According to GGA-PBEsol, LiMgFe4O8 (space group F-43m) (remark: not the ground state; doubtful: the run may have ended in a false, metastable or unconverged electronic or spin state) has an average DOS within approximately ±0.4 eV of the Fermi level of 0.968 states/eV per atom, a degree of spin polarisation around E_F of -0.29 % and a largest local magnetic moment (spin contribution) of 3.060 μB.
According to PET-OMat-S (machine-learned potential), a neutral Al-on-Zr antisite defect in Zr2AlC MAX phase (space group #194) (32-atom supercell, elemental reference states) has a formation energy of 2.00 eV.
According to r2SCAN+rVV10, a neutral Ir-on-W antisite defect (site 2 of 2) in W2RuIrO8 (space group #35) (24-atom supercell, elemental reference states) (remark: doubtful: it includes the strain energy of another functional's geometry) has a formation energy of 3.37 eV.
At the GGA-PBE level, HfTiN (space group #31) shows an a of 3.150 angstrom, a lattice parameter b of 5.199 angstrom and a c-axis lattice parameter of 5.122 angstrom.
According to GGA-PBEsol, Cd2TiSnO6 (space group #146) has an electron effective mass of 0.32 mₑ.
According to MACE-MPA-0 (machine-learned potential), Pd2SiGe (space group #26) has a volume of 15.5 Å³/atom.
According to GGA-PBEsol, a (0001) slab of α-Sc (10.2 Å thick film) has an average nearest-neighbor distance of 3.113 angstrom, a distance between the top and bottom atomic planes of the slab of 7.513 angstrom and a shortest interatomic contact of 3.113 angstrom.
According to PET-OMat-S (machine-learned potential), a (1 1 0) slab of GeSe2 (space group #122) (8.6 Å thick film) has an E_surf of 0.39 J/m^2.
At the vdW-DF-cx level, a (0 0 1) slab of B19 MoIr (space group #51) (9.6 Å thick film) (remark: doubtful: it includes the strain energy of another functional's geometry) shows an E_surf of 3.20 J/m^2.
According to LDA, a neutral Se-on-Mo antisite defect (next to 3 S and 3 Se) in Mo2SSe3 (space group #156) (24-atom supercell, elemental reference states) (remark: doubtful: it includes the strain energy of another functional's geometry) has a formation energy of 5.34 eV.
At the r²SCAN level, a (0 0 1) slab of CaI2 (space group #58) (13.7 Å thick film) shows an E_surf of 0.29 J/m^2.
According to GGA-PBE, a (0 1 0) slab of TiSi (space group #65) (4.1 Å thick film) has an average DOS within approximately ±0.2 eV of the Fermi level of 0.553 states/eV per atom.
At the GGA-PBE level, a (0 0 1) slab of PtPdTe4 (space group #14) (6.6 Å thick film) shows a theoretical electronic band gap of 0.25 eV.
According to r²SCAN, Na substituting for K in KAu4Sn2 (space group I4/mcm) (1 in 4) has an a of 8.921 angstrom, a c-axis lattice parameter of 8.272 angstrom, a ⟨d⟩ from the doped site to its 8 NNs of 3.351 angstrom and a change in average atomic volume of -1.255 %.
According to GGA-PBE, Cu4BiAs3S4 (space group Pm) has an average DOS within approximately ±0.4 eV of the Fermi level of 0.129 states/eV per atom.
At the PBEsol+D3(BJ) level, Ga4TeSeS2 (space group #156) shows a formation energy per atom of -0.54 eV/atom.
According to GGA-PBEsol, AgBiCrMoO8 (space group #82) has a formation energy per atom of -1.55 eV/atom.
At the r2SCANh level, a (11-20) slab of La3YO6 (space group #156) (5.8 Å thick film) shows a theoretical minimum vertical band gap of 3.667 eV.
According to PBEsol+D3(BJ), a substitutional Sb impurity in Te-I (substitution level 1/27) (remark: doubtful: it includes the strain energy of another functional's geometry) has an energy of substitution of -0.09 eV.
At the PET-MAD-S 1.6+D3(BJ) (machine-learned potential) level, a (1 1 0) slab of chalcopyrite CuAlS2 (9.4 Å thick film) shows an E_surf of 0.78 J/m^2.
At the GGA-PBEsol level, the (100) surface of Fe2SeTe (space group Pmmn) (3.9 Å film) shows an average nearest-neighbor distance of 2.381 angstrom, a distance between the top and bottom atomic planes of the slab of 2.862 angstrom and a shortest interatomic contact of 2.310 angstrom.
At the r²SCAN level, a neutral Mg interstitial in rock-salt MgSe (space group #225) (supercell size: 32 atoms, chemical potential limit: Se-rich) (remark: doubtful: it includes the strain energy of another functional's geometry) shows a formation energy of 7.40 eV.
At the GGA-PBE level, a (11-20) slab of CuPt-ordered In2SbAs (9.1 Å thick film) shows an average nearest-neighbor distance of 2.715 angstrom, a distance between the top and bottom atomic planes of the slab of 7.761 angstrom and a shortest interatomic contact of 2.659 angstrom.
According to PET-OMat-S (machine-learned potential), a (0 0 1) slab of Ni3Sn2 (space group #62) (4.1 Å thick film) has an E_surf of 1.09 J/m^2.
At the PET-MAD-S 1.6 (machine-learned potential) level, MoWSi4 (space group #129) shows a Voigt–Reuss–Hill shear modulus of 178.9 GPa, a VRH Young's modulus of 411.6 GPa, an elastic constant C11 of 372.8 GPa, an elastic constant C12 of 111.1 GPa, an elastic constant C13 of 77.00 GPa and an elastic constant C33 of 499.2 GPa.
At the GGA-PBEsol level, InGa3O6 (space group #146) shows a formation energy per atom of -1.83 eV/atom.
According to TASK, SnPtS4 (space group #156) has a theoretical widest band gap in the vicinity of the Fermi level of 1.254 eV and a theoretical electronic gap between occupied and empty levels of 1.254 eV.
According to GGA-PBEsol, a (001) thin film of IrCo (≈9-Å-thick layer, film plane {311} in the underlying cubic frame, outermost Ir exchanged for Pt) has a work function Φ of 5.30 eV.
According to r²SCAN, a (0 1 0) slab of Zn5S3SeTe (space group #44) (3.9 Å thick film) has an average nearest-neighbor distance of 2.306 angstrom, a distance between the top and bottom atomic planes of the slab of 3.559 angstrom and a shortest interatomic contact of 2.237 angstrom.
According to r²SCAN, Ga2SeS (space group #156) (remark: doubtful: it includes the strain energy of another functional's geometry) has a formation energy per atom of -0.72 eV/atom.
At the LAK level, PtPd3Si4 (space group Cmc21) shows a theoretical electronic band gap of 0.00 eV.
According to revPBE, a (11-20) slab of InAl4Sb5 (space group #160) (6.7 Å thick film) has a CBM depth below vacuum of 4.48 eV.